Computed values

With DFT (PBEsol), we obtain for a neutral antimony vacancy in β-Li3Sb (32-atom supercell) an average outward displacement of the defect's nearest neighbors of -0.074 Å and a largest atomic shift in the host crystal of 0.173 Å. Calculations on the (110) surface plane of thortveitite-type Cu2P2O7 (10.4-Å-thick slab) with DFT (PBE) yield a magnetization M of 0.18 μB/atom.